Simulation summary

Formula; Symmetry; System; Method; Remark; Result
reaction Ti(N(CH3)2)Cl2* → TiCl2* + N(CH3)2* on Si-terminated C54-TiSi2(111); -; -; rev-vdW-DF2; this method puts whole depositions too far uphill; reaction energy (each species adsorbed separately) 0.09 eV
clean Si(001)-(2×1) with one top-layer P neighbour that is not bonded to the reaction site, at the nearest like site; -; reaction BH3(g) → BH2* + H* (dissociative adsorption) at the two atoms of one dimer (bare Si and bare Si), in-plane supercell area 2.36 nm²; r²SCAN+rVV10; -; "B-Si distance at the transition state (a bond that the reaction forms) 1.98 Å; H-Si distance at the transition state (a bond that the reaction forms) 1.53 Å; B-H distance at the transition state (a bond that the reaction breaks) 1.89 Å; lower bound on the transition state's imaginary frequency 297 cm-1"
bilayer of α-In2Se3 (fourfold side up) on α-In2Se3 (fourfold side down) in AbBcA AcBbA stacking; -; under 0.5 GPa of vertical compressive stress, atomic planes lettered upward, capitals mark anions; LDA; "not checked against measurements; a layer's own planes slip at some shifts, so it may keep its form only by symmetry"; "energy (enthalpy) relative to AbBcA BaCcB stacking 140.28 meV per unit cell; interlayer spacing between the facing atomic planes 3.606 Å"
amorphous Ta2O5 with 4.7 OH per nm²; -; "reaction Ru(tmm)(CO)3 → Ru(tmm)(CO)2* + CO (Ru(tmm)(CO)3 = tricarbonyl(trimethylenemethane)ruthenium) at a full inhibitor layer of aniline (bound by aniline + OH* → C6H6N* + H2O; 3.9 per nm²), less one molecule per cell,, 1.27 nm² cell, gas at 10 Pa"; transition-state theory on ωB97M-V//r²SCAN+rVV10; "not checked against measurements; one patch of a glass that a learned potential made; the slab has a lower form; with estimated vibrations"; "log10 of the net rate per site in s⁻¹, ignoring competing reactions (150 °C) -16.1; log10 of the net rate per site in s⁻¹, ignoring competing reactions (250 °C) -13.2; log10 of the net rate per site in s⁻¹, ignoring competing reactions (350 °C) -11.2"
SrTiO3 (perovskite, 4 f.u.) with Ta-for-Ti substitution (×2) and Sr vacancy (×1); -; most stable configuration found, fully relaxed cell, C2 symmetry; DD-PBE0 on r²SCAN+rVV10 geometries; "not checked against measurements; its symmetry isn't settled"; theoretical band gap 3.61 eV
amorphous SiO2 with 4.1 OH per nm²; -; "reaction O-H* + Hf(NEtMe)4 → O-Hf(NEtMe)3* + HNEtMe (Hf(NEtMe)4 = tetrakis(ethylmethylamido)hafnium) at a full inhibitor layer of (dimethylamino)trimethylsilane (bound by SiMe3(NMe2) + H* → SiC3H9* + C2H7N; 2.8 per nm²), 1.45 nm² cell"; r²SCAN+rVV10; "not checked against measurements; an unconfirmed saddle; one patch of a glass that a learned potential made; the slab has a lower form"; "transition-state energy (relative to the separated reactants) 1.04 eV; activation barrier (from the adsorbed state) 1.79 eV"
Li–Co pair (neutral atoms, isolated); -; lowest-lying state found, measured from the free-atom dissociation limit; scalar-relativistic PBE0; not checked against measurements; "interaction energy (1.3 Å apart) 3.419 eV; interaction energy (1.4 Å apart) 2.182 eV; interaction energy (1.5 Å apart) 1.247 eV; interaction energy (1.6 Å apart) 0.524 eV; interaction energy (1.8 Å apart) -0.449 eV; interaction energy (2 Å apart) -0.964 eV"
LaNi; Cmcm; after r2SCAN structural relaxation, unit cell with a < c < b; HSE06; -; "ballistic conductance per area (across the (001) plane) 0.742 ×10¹⁵ S/m²; ballistic conductance per area (across the (100) plane) 0.575 ×10¹⁵ S/m²; ballistic conductance per area (across the (010) plane) 0.445 ×10¹⁵ S/m²; ballistic conductance per area (across the (110) plane) 0.566 ×10¹⁵ S/m²; ballistic conductance per area (across the (101) plane) 0.688 ×10¹⁵ S/m²; ballistic conductance per area (across the (011) plane) 0.705 ×10¹⁵ S/m²"